First-principles data

Q: What does GGA-PBEsol give for a (110)-oriented surface of Sr2Ta2O7 (C2/m, No. 12) (film thickness 16.7 Å)?
A: The surface formation energy is 0.61 J/m².

Q: What does GGA-PBEsol give for Fe on the Cu site (site 3 of 3) in Co4Ag5Cu3 (P3m1, No. 156) (16.7% Fe substitution)?
A: The near-Fermi-level density of states (DOS, window half-width ≈ 0.4 eV) is 0.752 states/eV per atom, the spin polarization near EF is -55.79 %, the total spin magnetic moment of the cell is 15.97 μ_B and the largest atomic spin magnetic moment is 2.629 μ_B.

Task: estimate the r²SCAN result for a (100)-oriented surface of Ba8Au2P (C2/m, No. 12) (film thickness 19.9 Å).
Answer: WF 2.39 eV

Task: estimate the GGA-PBEsol result for a (110)-oriented surface of PdAgZn2 (P4/mmm, No. 123) (film thickness 4.0 Å) (remark: doubtful).
Answer: near-Fermi-level density of states (DOS, window half-width ≈ 0.2 eV) 0.373 states/eV per atom

Task: estimate the rVV10 result for a freestanding sheet of Bi3InSb2Te9 (Cm, No. 8) (1L).
Answer: ΔEf -0.10 eV/atom

Task: estimate the SCAN+rVV10 result for a neutral Al antisite on the P site (site 2 of 2) in GaAl5N4P2 (Cm, No. 8) (24-atom simulation cell) (remark: doubtful).
Answer: total spin magnetic moment of the cell 0.375 μ_B and largest atomic spin magnetic moment 0.039 μ_B

Q: What does r²SCAN give for a (110)-oriented surface of Hf4NiGe4 (C2/m, No. 12) (film thickness 3.5 Å)?
A: The WF is 4.50 eV.

Q: What does HSE give for a (100)-oriented surface of Ag4ZnIn2 (C2/m, No. 12) (film thickness 5.8 Å) (remark: doubtful)?
A: The near-Fermi-level density of states (DOS, window half-width ≈ 0.2 eV) is 0.346 states/eV per atom.